Computed values

hafnia (HfO2) (Pa-3, #205), on the lattice of PtO2 | HSE06 | threshold energy for strong absorption (10 per micrometer) 6.893 eV | reflectance R at λ = 589 nm 12.85 % | 589 nm refractive index 2.118 | extinction coefficient k at 589 nm 0.000 | 193 nm refractive index 2.704 | extinction coefficient k at 193 nm 0.000 [measured: unstrained HfO2 (phase not stated): refractive index 1.95 (infrared)]
BeCu2GeS4 (C2, #5) | HSE06 | threshold energy for strong absorption (10 per micrometer) 3.138 eV | reflectance R at λ = 589 nm 20.45 % | 589 nm refractive index 2.651 | extinction coefficient k at 589 nm 0.000 | 193 nm refractive index 2.870 | extinction coefficient k at 193 nm 1.392
BaF2 (P63/mmc) | EV93 | threshold energy for strong absorption (10 per micrometer) 7.401 eV | reflectance R at λ = 589 nm 5.893 % | 589 nm refractive index 1.641 | extinction coefficient k at 589 nm 0.000 | 193 nm refractive index 1.861 | extinction coefficient k at 193 nm 0.000 [measured: BaF2 (Fm-3m): refractive index 1.48]
orthorhombic CsPbBr3 (Pnma), -2.4% uniaxial strain along [010], other dimensions held | SOGGA11-X | threshold energy for strong absorption (10 per micrometer) 6.134 eV | reflectance R at λ = 589 nm 9.343 % | 589 nm refractive index 1.880 | extinction coefficient k at 589 nm 0.000 | 193 nm refractive index 2.901 | extinction coefficient k at 193 nm 0.554